Computed values

- SiO$_{2}$(amorphous)/HfO$_{2}$(largely crystalline) with a layer of 50% Nd–50% Sc mixed oxide containing 3.6×10¹⁴ cations/cm²: r2SCAN meta-GGA (remark: a learned potential made the glass; this method failed its lab check) shift in threshold voltage -0.239 V, thickness increase 1.202 Å, energy per cation with respect to the bulk crystalline oxide -0.201 eV
- amorphous SiO2/largely crystalline HfO2 with an oxide layer of 75% Ce and 25% Gd: r2SCAN meta-GGA (remark: a learned potential made the glass) shift in threshold voltage -0.508 V, thickness increase 2.910 Å, energy per cation with respect to the bulk crystalline oxide 0.332 eV
- amorphous SiO$_{2}$/largely crystalline HfO$_{2}$ with an oxide layer whose cations are 75% Ta and 25% Al: r2SCAN meta-GGA (remark: a learned potential made the glass) shift in threshold voltage 0.017 V, thickness increase 2.984 Å, energy per cation with respect to the bulk crystalline oxide 0.261 eV
- amorphous SiO$_{2}$/largely crystalline HfO$_{2}$ with an oxide layer whose cations are 75% Ca and 25% Sn: r2SCAN meta-GGA (remark: a learned potential made the glass) shift in threshold voltage -0.666 V, thickness increase 2.219 Å, energy per cation with respect to the bulk crystalline oxide -0.311 eV